First-principles data

monoclinic HfO$_2$(001) after amination, with bridge-bonded NH$_2$ at 3.8 nm⁻² and bridge-bonded OH at 3.8 nm⁻², F atom (in F2N; bonded to N; F-N 1.39 Å) of reacted NF3 (split into F2N (on N) and F (on Hf)), coverage 0.95 per nm² by PBEsol ΔSCF on r²SCAN+rVV10 geometries (remark: its lab check passed, but had no case like this; the surface is metastable, as it has a lower form; other products may be lower; less sure, as electrons probably drifted into a level that the hole pulls down) => F 1s BE (vs. E$_{vac}$ of the adsorbate-free surface, one-point calibration to experiment) 692.19 eV
RuAl(110)-supported Re_2 cluster (bare support), unreacted with the surface by r²SCAN+rVV10 (remark: this method missed its lab check; the slab's magnetism may be an artefact) => relative energy of the upright or heaped isomer with respect to the flat-lying isomer 3.18 eV
an N vacancy with added F near the interface of h-BN on monolayer WSe2, 1.9 Å into the h-BN from interface 1 by HISS (remark: one site in one model; includes a wider rearrangement of the stack; not checked against measurements) => E$_{bind}$ of F (isolated-atom reference, positive = stable against loss of the atom), same charge +1 with and without the atom 4.06 eV, E$_b$ (>0 bound, free F atom reference) with E$_F$ at the VBM of ML WSe$_2$ 4.60 eV
bixbyite In$_2$O$_3$(111) ALD starting surface with 3.4 bridging hydroxyls (OH) per nm², reaction O-H* + GaCl3 → O-GaCl2* + HCl (first ligand exchange), 1.78 nm² cell by rev-vdW-DF2//r²SCAN+rVV10 (remark: r2SCAN+rVV10 missed its lab check on barriers; other bonds change too; the saddle covers only part of the step) => barrier height referenced to the adsorbed state 1.38 eV, apparent activation energy (TS relative to the separated reactants) -0.91 eV, barrier for the back reaction out of an intermediate 1.36 eV, overall reaction barrier, maximum energy rise from any state to a subsequent state, including product desorption 1.39 eV
zinc blende GaP [F$\bar{4}$3m, cubic], Ga-site Ru (Ru$_{Ga}$), charge -1, spin 1, about C3v symmetry, nucleus: Ru with 4 P at 2.27 to 2.32 Å, part of the defect and with the most spin by DD-PBE0 on HSE06 geometries (remark: the ground state is unsure) => ∫(ρ↑ − ρ↓) dV over the atom's Voronoi cell 1.020 electrons
α-cristobalite SiO$_2$(101) with 4.9 Q³ silanols/nm², O atom (in F4HO2W; bonded to H and O; donating an H bond to O) of the adsorbed product of the step O-WF5* + H2O2 → O-WF4(OOH)* + HF (earlier: WF6 binds at O-H and loses F as HF), coverage 0.61 per nm² by PBEsol ΔSCF on r²SCAN+rVV10 geometries (remark: not checked against measurements; the product may have lower forms; less sure, as electrons probably drifted into a level that the hole pulls down) => chemical shift ΔE$_b$ of the O 1s photoelectron line, referred to O attached to H and a second O in gas-phase H$_2$O$_2$ -1.34 eV
transition state of the gas-phase protolysis MoH2Cp2 + H2O2 → MoH(OOH)Cp2 + H2, singlet path by ωB97X-D3(BJ) => r_H–H (bond being formed) 0.90 Å, Mayer BO (H-H, forming) 0.65
an extra Sb atom in hydrogenated amorphous silicon, with 10% H, charge -1, Fermi level at mid-gap, mean over cells' lowest sites by HSE06 on r²SCAN geometries (remark: not checked against measurements; a learned potential made the glass; the glass settled further in some cells) => dissolution energy with respect to a free Sb atom -2.46 eV
clean TiN(100) slab, Si atom (in SiH3; bonded to 3 H, and to N of the surface) of reacted SiH3Cl (split into SiH3 (on N and Ti) and Cl (on Ti)), coverage 0.86 per nm² by RPBE ΔSCF on r²SCAN+rVV10 geometries (remark: not checked against measurements; other products may be lower) => ΔBE(Si 2p3/2) vs. Si bonded to 3 H and Cl in SiH$_3$Cl(g) (adsorbate-free surface work function added) -3.76 eV
reaction CoCp(CO)2* → Co(cyclo[CCHCHCHCH])(CO)2* + H* on Co/Si-terminated CoSi(100) precovered with 2.6 N(CH3)2 per nm², 1.56 nm² cell by RPBE//rev-vdW-DF2 => saddle-point energy with respect to the gaseous reactant 0.72 eV, change in transition-state energy from the clean surface, with both energies relative to the gas 1.17 eV
VSi2 [P6222], randomly placed Si vacancies, 5.8 per 100 lattice sites, or 9% of the Si sites, begun with parallel moments by LDA on PBEsol geometries => density of states at the Fermi level 0.53 states/(eV atom)
a-Ga-Zn-O (cation ratio Ga:Zn = 1:5), O atom (bonded to 2 Ga and 2 Zn; 3.88 Å from the defect) at an O vacancy holding two H (charge +2; as one H on metal and a hydroxyl; the missing O was bonded to 1 Ga and 3 Zn; nearest metals Ga at 1.8 Å, Zn at 1.9 Å, Zn at 2.5 Å, Ga at 3.2 Å and Zn at 3.2 Å) by HSE06 on r²SCAN geometries (remark: such values missed their lab check; a learned potential made the glass) => NQCC C_Q for ¹⁷O 2.06 MHz
4H-SiC [P6$_3$mc, hexagonal], Si-site Ti paired with Si-site Mg (Ti$_{Si}$–Mg$_{Si}$), on the hexagonal site of Si and the quasi-cubic site of Si, net spin 3 μB at charge +1 and 2 μB at charge 0 by DD-r²SCAN + one-dimensional multiphonon theory with HSE06 coupling (remark: the spin is unsure; the pair isn't bound at some charges; such values missed their lab check badly, and real capture can be far faster) => direct multiphonon hole capture cross-section at 300 K, charge state 0 3.3e-16 cm²
wurtzite AlN, Al-site Hf paired with N-site C (Hf$_{Al}$–C$_{N}$), in its lowest form at each charge by DD-r²SCAN (remark: not checked against measurements) => trap level E$_t$ − E$_v$ (0/-1) 6.12 eV, pressure coefficient of ε(0/-1) − E$_V$ 15 meV/GPa, pressure coefficient of E$_C$ − ε(0/-1) 29 meV/GPa
hydroxylated α-Al2O3(0001), with 15.3 bridging OH per nm², surface O atom (bonded to H and 2 Al, and to Al of the adsorbate; level with the adsorbate-free surface's top heavy atom; one of 2 alike) beside the adsorbed product of the step O-H* + AlMe2(OiPr) → O-AlMe(OiPr)* + CH4, coverage 0.73 per nm² by r²SCAN+rVV10 (remark: the product may have lower forms) => r(O-H) 0.96 Å, shortest O–Al bond length 1.89 Å, max. O-Al bond distance 2.01 Å, surface–adsorbate O–Al bond length 2.11 Å
interstitial-type O defect near the boundary of non-crystalline HfO$_2$ on non-crystalline InGa$_3$Zn$_2$O$_8$, 1.0 Å into the amorphous InGa3Zn2O8 from interface 2, bonded to 1 Hf + 1 In + 2 O at charge +2, bonded to 2 Hf + 1 In at charge -2 by HISS (remark: one site in one model; the defect moves or rebonds away from this site; not converged with the cell's size; the same calculation in HSE06 missed its lab check) => U_eff (q = -1) -1.52 eV
interstitial O near the interface of Si4O5N2 on Si(001), 0.1 Å into the amorphous Si4O5N2 from interface 1, bonded to 2 Si at charge 0, bonded to 2 Si at charge -2, Fermi level at the VBM of Si, against O2 molecules by r²SCAN (remark: one site in one model; not checked against measurements) => ΔE$_f$, charge state 0 -4.03 eV
a shorted capacitor of polar (Pca21) Hf0.5Zr0.5O2 (001) between Ti-ended TiN(111) electrodes, 8 cation planes thick, ordered alloy, rock-salt TiN strained to fit the film, abrupt single-domain model, polarization counted from cubic fluorite, with 1/2 F added for each outermost cation at its top interface, at the top electrode by PBEsol on r²SCAN+rVV10 geometries (remark: the same calculation in r2SCAN+rVV10 missed its lab check; sensitive to spin; includes any change in the interface's bonding) => Δφ$_{Bn}$ on switching P from pointing toward the electrode to pointing away from it -0.12 eV
CuAu-type In$_{0.5}$Ga$_{0.5}$As, vacancy on the As sublattice paired with Ga-site Be (V$_{As}$–Be$_{Ga}$), In and Ga in alternate (001) planes (the real alloy is mostly random), charge 0, Cs symmetry, local vibrational mode: the 2nd highest of 3 by PBEsol at r²SCAN's lattice => harmonic wavenumber for a supercell of 64 lattice sites with single-k-point sampling 522 1/cm
bare amorphous InGaZnO$_4$ surface, etch step CHF3(g) → CHF2 (on 1 O) + F (on 1 Ga), with the surface's O-Ga parted (CHF3 breaking its C-F bond), 1.16 nm² cell by r²SCAN+rVV10 (remark: not checked against measurements; a lower path may exist; one patch of a glass that a learned potential made) => E(TS) − E(adsorbed state) 1.92 eV, energy of the transition state relative to the isolated reactants 1.17 eV, backward reaction barrier 3.15 eV
wurtzite GaN, interstitial Be paired with Ga-site Fe (Be$_{i}$–Fe$_{Ga}$), charge +2, spin 5/2, about Cs symmetry, nucleus: Be with 3 N at 1.66 to 1.67 Å and 6 Ga at 2.26 to 2.61 Å, part of the defect, 3.75 Å from the atom with the most spin by HSE06 => principal hyperfine value of Be-9, smallest in magnitude -0.82 MHz, intermediate-magnitude principal ⁹Be hyperfine value -0.85 MHz, largest in absolute value of the three ⁹Be principal hyperfine couplings -1.63 MHz
added Sc atom in organosilicate glass (SiCOH), methyl-to-silicon ratio 2:3, charge +1, Fermi level at mid-gap, mean over cells' lowest sites by PBEsol on r²SCAN geometries (remark: not checked against measurements; the glass is a bond-switching model) => heat of solution relative to bulk Sc -0.32 eV, dissolution energy with respect to a free Sc atom -4.86 eV
adsorbate-free Ir(111), band of the antisymmetric deformation of CH3 bonded to C (4 modes per cell) at the reacting site before the step ZnEt* → Zn* + Et* (earlier: ZnEt2 dissociates at its bond to Et), 1.0 nm² cell by r²SCAN+rVV10 (remark: such values missed their lab check in r2SCAN+rVV10; noisy force constants) => intensity-weighted band centre (harmonic) 1456 1/cm, harmonic freq. (deuterated, H → D) 1056 1/cm
Pd(111)/wz-Zn$_{0.67}$Mg$_{0.33}$O(0001)/Pd(111) heterostructure under short-circuit conditions, 8 cation planes thick, ordered alloy with zigzag chains of the rarer cation, fcc Pd strained to fit the film, abrupt single-domain model by PBEsol on r²SCAN+rVV10 geometries (remark: the same calculation in r2SCAN+rVV10 missed its lab check; sensitive to spin; includes any change in the interface's bonding) => Δφ$_{Bn}$ on switching P from pointing toward the electrode to pointing away from it -0.20 eV